DFT results

KLaZr2O6 (I-42m), -2.4% biaxial strain in the (001) plane / r²SCAN / hole effective mass (harmonic mean over directions) 1.332 mₑ / strain-induced change in total energy 15.81 meV per atom / mean in-plane stress σ∥ (positive = tensile) -7.542 GPa
kyawthuite (bismuth antimonate), +2.4% shear strain between [010] and [001] / PBEsol+D3(BJ) (remark: doubtful) / hole effective mass (harmonic mean over directions) 2.019 mₑ
YGa2InN4 (P-42m) / GGA-PBEsol / hole effective mass (harmonic mean over directions) 1.661 mₑ / GH 50.68 GPa / E_VRH 136.4 GPa / single-crystal elastic constant C11 184.0 GPa / single-crystal elastic constant C12 125.9 GPa
Al2GaPAs2 (Cm), -0.75% biaxial strain in the (001) plane / GGA-PBEsol / hole effective mass (harmonic mean over directions) 0.226 mₑ / strain-induced change in total energy 1.132 meV per atom / mean in-plane stress σ∥ (positive = tensile) -1.032 GPa
dipotassium hexafluorotitanate (K2TiF6) (P-3m1), +4.5% shear strain between [11-20] and [1-100] / GGA-PBEsol (remark: doubtful) / hole effective mass (harmonic mean over directions) 5.672 mₑ
ZnCd2MgTe4 (Cm) / GLLB-SC / hole effective mass (harmonic mean over directions) 0.289 mₑ
Rb3Au3Sb2 (R-3m), -2.25% uniaxial strain along [0001] / RPBE / hole effective mass (harmonic mean over directions) 0.502 mₑ
GaSc5N6 (P-6m2) / r²SCAN / hole effective mass (harmonic mean over directions) 0.332 mₑ
SnGeTi2O8 (P3) / PBEsol+U (remark: doubtful) / hole effective mass (harmonic mean over directions) 3.218 mₑ
BaPbZr2O6 (Pmm2), -3% biaxial strain in the (001) plane / LDA (remark: doubtful) / hole effective mass (harmonic mean over directions) 0.887 mₑ
Ge6SSe2Te3 (C2) / GLLB-SC (remark: doubtful) / hole effective mass (harmonic mean over directions) 0.139 mₑ
hafnium germanate (HfGeO4) (Cmmm) / LAK / hole effective mass (harmonic mean over directions) 1.703 mₑ
ZnMg2O3 (P-3m1), -0.8% uniaxial strain along [1-100] / r²SCAN / hole effective mass (harmonic mean over directions) 1.159 mₑ / strain-induced change in total energy 0.577 meV per atom / uniaxial stress (+ tensile, − compressive) -2.321 GPa
rhombohedral CuScO2, at 6 GPa / LDA (remark: doubtful) / hole effective mass (harmonic mean over directions) 0.831 mₑ
GaAlIn2O6 (Cm) / GGA-PBE (remark: doubtful) / hole effective mass (harmonic mean over directions) 8.836 mₑ
β-trisilicon tetranitride (P63/m), +3.6% uniaxial strain along [1-100] / revPBE / hole effective mass (harmonic mean over directions) 1.108 mₑ
VReS4, sheet, -1% biaxial strain in its plane / r²SCAN / hole effective mass (harmonic mean over directions) 2.435 mₑ / strain-induced change in total energy 3.321 meV per atom / average in-plane stress (tensile positive) -1.813 N/m
AlSc3N4 (P-43m), +0.75% uniaxial strain along [110] / GGA-PBEsol / hole effective mass (harmonic mean over directions) 1.934 mₑ / strain-induced change in total energy 0.284 meV per atom / uniaxial stress (+ tensile, − compressive) 0.995 GPa
SnSiC2 (P3m1), +3% uniaxial strain along [1-100] / LDA / hole effective mass (harmonic mean over directions) 0.510 mₑ
InAl2YN4 (Cmmm) / GGA-PBE (remark: doubtful) / hole effective mass (harmonic mean over directions) 0.592 mₑ
AlSc7N8 (Fmm2) / LDA / hole effective mass (harmonic mean over directions) 0.363 mₑ
MgHgSeTe (R3m) / GGA-PBE (remark: doubtful: the gap is so narrow that the bands may be inverted) / hole effective mass (harmonic mean over directions) 0.077 mₑ
ZrGeSiO6 (P2), at 10 GPa / GLLB-SC (remark: doubtful) / hole effective mass (harmonic mean over directions) 3.676 mₑ
ZrHf3O8 (P-42m), -0.5% biaxial strain in the (001) plane / PW91 (remark: doubtful) / hole effective mass (harmonic mean over directions) 1.228 mₑ